Simulation summary

1. α-cristobalite SiO2(101) with 4.9 single silanols per nm², band of the bend of OH bonded to Si (mixed with the Si-O stretch of O bonded to B and Si; Si-O stretch of OH bonded to Si; 2 modes per cell) at the reacting site after the step O-H* + BCl3 → O-BCl2* + HCl, 1.6 nm² cell: rev-vdW-DF2 (remark: such values missed their lab check in r2SCAN+rVV10; the product may have lower forms) intensity-weighted average harmonic wavenumber 853 cm⁻¹
2. nitrogen at the coincidence-lattice interface of rhodium (111) with the oxygen-terminated (0001) face of α-quartz SiO2, one solute atom per 0.81 nm², matched at 13:4 surface cells, rotated by 13.9°, SiO2 strained by -1.5% and -1.5%: GGA-PBEsol (remark: not checked against measurements; an idealized interface, with no sites tried inside the SiO2) segregation energy at the most stable site, relative to an interstitial site in bulk Rh (negative = favorable segregation) -0.83 eV
3. a-InGaZnO (In:Ga:Zn = 5:1:3), O atom (neighbours Zn at 1.93 Å (which has 4 O), In at 2.15 Å (6 O), In at 2.17 Å (5 O), In at 2.22 Å (5 O)), defect-free, quenched sample 2, 1 eV broadening, energy scale calibrated to ZnO's measured peak: r2SCAN with half a core hole (remark: not checked against measurements; a learned potential made the glass) cross section at the 1st of 3 maxima in the O K-edge NEXAFS spectrum 0.86 Mb, O K-edge XAS peak cross-section (peak 2 of 3) 0.95 Mb, photoabsorption cross-section σ at the 3rd of 3 O K-edge peaks 1.17 Mb
4. a-GaZnO (Ga:Zn = 1:5), O atom (bonded to 4 Zn; 3.08 Å from the defect) at an O vacancy with one H 2.6 Å away (charge -1; as H on metal; the missing O was bonded to 1 Ga and 2 Zn; the metals nearest to the vacant site are Zn at 1.4 Å, Zn at 1.5 Å, Zn at 1.8 Å, Ga at 2.5 Å and Zn at 2.9 Å): r²SCAN (remark: such values missed their lab check; a learned potential made the glass; it may ionize in a larger cell; metals trap two of the electrons, and in HSE06 such forms are almost never as stable as charge +1) ¹⁷O quadrupolar coupling constant C_Q -1.80 MHz, quadrupolar asymmetry parameter ηQ 0.87
5. a-GaZnO (Ga:Zn = 5:1), O atom (neighbours Ga at 1.82 Å (which has 4 O), Ga at 1.83 Å (4 O), Zn at 2.02 Å (5 O)), defect-free, quenched sample 3: HSE06 ΔSCF on r2SCAN geometries (remark: not checked against measurements; a learned potential made the glass) ΔBE(O 1s) relative to the O mean in the defect-free film 0.37 eV
6. amorphous indium gallium tin oxide (In:Ga:Sn = 4:1:1 in atomic ratio) with interstitial hydrogen, Fermi level at the conduction band minimum, against ½H2: HISS (remark: a learned potential made the glass; the activation energy is too high, to judge by measurements on In-Ga-Zn oxides) SD over samples of E_f,min + Em,LR, q = +1 0.13 eV
7. Sn(OH)3–OSn(OH)3 + H3O⁺(aq) (Sn–O acid hydrolysis, SnO2 cluster model), 6 further explicit waters, etchant at 1 mol/L, hydrolysis: r2SCAN-D4/SMD//B3LYP-D4 (remark: this method missed its lab check; includes the metal's uptake of water; the metal may hold too few waters; forms with a further bridge, which can be much lower, were left out) complexation free energy at 25 °C (reactant complex minus separated reactants) -140.3 kJ mol⁻¹, Gibbs energy of the transition state relative to the separated reactants (Sn-O breaks and 2 H transfers, 25 °C) -89.9 kJ/mol, ΔG of the product complex vs. separated reactants (25 °C) -113.6 kJ mol⁻¹
8. an O vacancy near the interface of amorphous La2O3 on amorphous HfO2, 0.5 Å into the amorphous HfO2 from interface 1, at a site bonded to 2 Hf + 2 La: HISS (remark: one site in one model; the same calculation in HSE06 missed its lab check) U_eff (q = 0) 0.73 eV, U_eff (q = -1) 0.11 eV
9. the reaction W(CO)6(g) + 2 (CH3)2NNH2(g) → W(s) + 3 CH3NCH2(g) + 3 CO2(g) + HCN(g): r2SCAN+rVV10//rev-vdW-DF2 (remark: this method missed its lab check, putting depositions too far uphill) electronic energy change of the reaction, ΔE 0.19 eV, ΔG_rxn (200 °C, each gas at 1 bar) -2.74 eV, ΔG_rxn (300 °C, each gas at 1 bar) -3.28 eV, ΔG_rxn (400 °C, each gas at 1 bar) -3.83 eV
10. reaction Ir(acac)(CO)2* + O* → Ir(CO)2* + CH3C(O)2CHC(CH3)O* on Ir(100), acac: acetylacetonate: RPBE//rev-vdW-DF2 (remark: only an estimate, as no saddle converged) barrier height from the separately adsorbed reactants 0.76 eV
11. amorphous InGaZnO4 bearing 6.9 OH groups per square nanometer, surface O atom (bonded to Ga, and to Zr of the adsorbate; 0.5 Å below the adsorbate-free surface's top heavy atom) beside the adsorbed product of the step O-Zr(NMe2)3* + H2O → O-Zr(NMe2)2(OH)* + HNMe2 (earlier: Zr(NMe2)4 binds at O-H and loses NMe2 as HNMe2), coverage 0.86 per nm²: HSE06 ΔSCF on r2SCAN+rVV10 geometries (remark: its lab check passed, but had no case like this; one small patch, and a learned potential made the glass; the surface is metastable, as it has a lower form; the product may have lower forms) BE(O 1s) relative to E_vac of the surface prior to adsorption (single-line experimental calibration) 535.04 eV, O 1s binding energy shift relative to the substrate peak 0.50 eV
12. clean Cu(111), surface Cu atom (bonded to 9 Cu, and to B and Cl of the adsorbate; 0.1 Å above the adsorbate-free surface's top heavy atom) beside the adsorbed product of the step BCl3 → BCl2* + Cl*, coverage 1.14 per nm²: r2SCAN on r2SCAN+rVV10 geometries (remark: the product may have lower forms) ground-state partial charge on Cu from Bader analysis 0.13 e, Bader charge of Cu with the core hole (hole charge included) 0.63 e
13. gas-phase reaction ZrEt(OMe)3 → Zr(OMe)3 + Et: a collision-limit estimate on ωB97M(2)//PBE0-D3(BJ) (remark: not checked against measurements) upper limit of log10 k∞ (k∞ in s⁻¹) at 400 °C -1.6
14. MgCp2 adsorbed on hydroxylated bixbyite In2O3(111), with 3.4 bridging OH per nm², coverage 0.56 per nm², intact: rev-vdW-DF2//r2SCAN+rVV10 (remark: not checked against measurements; partly dissociated, with a bond stretched by over 18%; a bond of the surface opens) energy of adsorption, negative when adsorption is favorable -1.15 eV
15. hydroxylated monoclinic ZrO2(-111), with 2.3 terminal OH, 2.3 bridging OH and 2.3 H2O per nm², reaction O-H* + MgCp2 → O-Mg(C5H5)* + CpH (first ligand exchange), 1.33 nm² cell: ωB97M-V//r2SCAN+rVV10 (remark: not checked against measurements) energy of the separated products relative to the separated reactants -1.55 eV, reaction energy ΔE, separated reactants → adsorbed products (before desorption) -1.84 eV, product desorption energy 0.29 eV
16. amorphous In-Zn oxide (In:Zn = 2:1), In atom (with a share of the trapped electrons; neighbours O at 2.11, 2.17 and 2.18 Å; nearest metal In at 2.99 Å; 1.66 Å from the defect) at an O vacancy (charge 0; the missing O was bonded to 4 In; nearest metals In at 1.7 Å, In at 2.4 Å, In at 2.5 Å, In at 2.8 Å and Zn at 3.7 Å): r2SCAN ΔSCF (remark: not checked against measurements; a learned potential made the glass; includes a lasting rearrangement of the glass) ΔBE(In 3d) relative to the In mean in the defect-free film -0.26 eV
17. bare α-Al2O3(1-102), C atom (in C5H7O2; bonded to H and 2 C) of reacted acetylacetone (enol) (split into C5H7O2 (on Al) and H (on O)), coverage 0.82 per nm²: r2SCAN+rVV10 (remark: other products may be lower) bonded C–H distance 1.08 Å, d_min(C–C) 1.39 Å, longest C–C bond 1.41 Å, Δz above the uppermost heavy atom of the adsorbate-free surface 3.0 Å
18. polar Pca2₁ phase of ZrO2 with 3.12 cat.% Si and 3.12 cat.% Ce, stress-free, one quasi-random Zr30SiCeO64 cell, single domain, axis 1 the long one and 3 along the polarization as counted from fluorite: LDA (remark: not checked against measurements) d33,f of a substrate-clamped film along the c axis -5.26 pm/V
19. monoclinic (P21/c) ZrO2 with Ga on 3.12% of the cation sites and V on 3.12% of the cation sites, stress-free, one quasi-random Zr30GaVO64 cell: GGA-PBEsol (remark: not checked against measurements) smallest pseudocubic lattice constant 5.118 Å, middle pseudocubic lattice parameter 5.169 Å, length of the longest pseudocubic cell edge 5.316 Å
20. the reaction Al(C2H5)I2* → Al(C2H5)I* + I* on Al/Cu-terminated θ-CuAl2(101): harmonic transition-state theory on r2SCAN+rVV10//rev-vdW-DF2 (remark: the same calculation in rev-vdW-DF2 missed its lab check on barriers) 200 °C forward rate constant, log10(k/s⁻¹) 12.4, 300 °C forward rate constant, log10(k/s⁻¹) 12.4, 400 °C forward rate constant, log10(k/s⁻¹) 12.4, log10 of the backward rate constant in site⁻¹ s⁻¹ at 300 °C and unit coverages 11.4, log10 of the fraction of gas-phase collisions with the surface that lead to reaction at 300 °C 0.0
21. diffusion of the Al self-interstitial along the coincidence interface of RuAl(110) with N-terminated TiN(111), matched at 13:21 surface cells, rotated by 11.3°, TiN strained by 1.7% and -1.2%: GGA-PBEsol (remark: the same calculation in r2SCAN missed its lab check; an idealized interface; the defect's lowest form includes an antisite, and might come apart) segregation energy relative to the same defect in bulk RuAl (negative = favourable) -3.05 eV
22. amorphous In-Ga-Zn oxide (In:Ga:Zn = 1:4:1), O atom (bonded to 2 Ga and 2 Zn; 2.60 Å from the defect) at interstitial H (charge -1; as H on metal; nearest metals Ga at 1.6 Å, Zn at 1.8 Å, Ga at 2.8 Å, Ga at 2.9 Å and Ga at 3.0 Å): r²SCAN (remark: such values missed their lab check; a learned potential made the glass; usually not the lowest form at this charge) ¹⁷O quadrupolar coupling constant C_Q 3.92 MHz, quadrupolar asymmetry parameter ηQ 0.27
23. gaseous IrHF, name: fluorohydridoiridium: binary-encounter-Bethe (BEB) theory on G0W0 levels//ωB97X-D3(BJ) (remark: not checked against measurements; a ground state's spin is unsure) Maxwell-averaged electron ionisation rate coefficient ⟨σv⟩ at Te = 2 eV 3.2e-16 m³/s, Maxwell-averaged electron ionisation rate coefficient ⟨σv⟩ at Te = 3 eV 2.3e-15 m³/s, Maxwell-averaged electron ionisation rate coefficient ⟨σv⟩ at Te = 5 eV 1.4e-14 m³/s, Maxwell-averaged electron ionisation rate coefficient ⟨σv⟩ at Te = 10 eV 6.4e-14 m³/s
24. Mn substituting for Al at the Σ11 (113)[1-10] symmetric tilt grain boundary of L1₂ Al3Sc, 1.81 solute atoms per nm²: GGA-PBEsol μ(Mn solute) 3.16 μ_B
25. surface reaction SiH2Cl2_ad → SiHCl2_ad + H_ad on Si-terminated TaSi2(10-12) in the presence of 7.9 coadsorbed Br per nm², 1.53 nm² cell: harmonic transition-state theory on RPBE//rev-vdW-DF2 (remark: the surface itself rearranges; the layer rearranges into a higher form than its reference, and a lower one may exist; the layer has a lower arrangement that the search missed; may include a further rebuilding of the surface; the barrier may be far too high, as the top wasn't joined to the reactant; no saddle, as the path falls straight to the products) log10 of the backward rate constant in site⁻¹ s⁻¹ at 300 °C and unit coverages 1.8
26. tetragonal HfSiO4 [I4_1/amd], aluminum–aluminum complex (Al_Si–Al_Si), in its lowest form at each charge: DD-r2SCAN (remark: not checked against measurements) P_min (q = 0), lowest principal value of the elastic dipole tensor Pij (P > 0 for expansion) 5.9 eV, intermediate principal elastic dipole component, charge 0 (sign convention: positive = expansive) 12.0 eV, highest principal component of the elastic dipole tensor, P_max (charge state 0, positive for expansion of the host) 25.1 eV
27. a Si dangling bond (backed by two O and one Si) near the interface of SiO2 on Si(110), 1.4 Å into the amorphous SiO2 from interface 1, total charge 0, reaction: Si• + NH3 → Si-NH2 + H: r2SCAN + harmonic transition-state theory (remark: one path at one site in one model; the bonds that change differ from those named; the released atom ends up bonded, not free; only one step of a longer route, starting from an intermediate; only H's modes are counted; no tunnelling; not checked against measurements) kH/kD for the reverse reaction at 125 °C 1.7, kH/kD for the reverse reaction at 400 °C 1.5
28. cubic Ni3Si [Pm-3m], magnesium diffusion by exchange with a vacancy, on Ni's site, paired with a vacancy of Ni: optB86b-vdW on r2SCAN geometries (remark: not checked against measurements) binding energy of the solute–vacancy pair (positive values mean binding) 0.24 eV
29. GaAlAs2 (P-4m2) at a substitutional Te doping level of 1.4×10²¹/cm³ (6.25% of As positions), ordered alloy, periodic array of neutral dopants, at the undoped r2SCAN lattice, no spin-orbit coupling: HSE06 on r2SCAN geometries (remark: not checked against measurements; the sampled k-points may miss some valleys) εF − εc 0.496 eV
30. 3.0×10²¹ cm⁻³ Mn-doped SiC (polytype 4H, P63mc, Si-site dopant fraction 6.25%), periodic array of neutral dopants, site beside 4 C (quasi-cubic), at the undoped r2SCAN lattice, site symmetry 3m, no spin-orbit coupling: TASK on r2SCAN geometries (remark: not checked against measurements; another form is close in energy, and other methods may prefer it) supercell magnetic moment per dopant atom 3 μ_B, magnetic moment of the manganese atom 3.30 μ_B, magnetic moment on the ligands of Mn -0.50 μ_B
31. parallel bilayer of CdI2-type ZnI2 sliding from AbC AbC to AbC BcA stacking, sites lettered from the bottom, anions in capitals: LDA (remark: not checked against measurements; the LDA lacks long-range dispersion) AbC AbC stacking interlayer binding energy 8.25 meV/Å²
32. polar Pca2₁ phase of ZrO2 with 6.25 cat.% Sr and 12.5 cat.% Nb, stress-free, one quasi-random Zr26Nb4Sr2O64 cell, uniform polarization reversal with the polar and spacer layers swapping roles: r²SCAN (remark: not checked against measurements; the band's highest image may be no saddle) ferroelectric switching barrier 24.3 meV per formula unit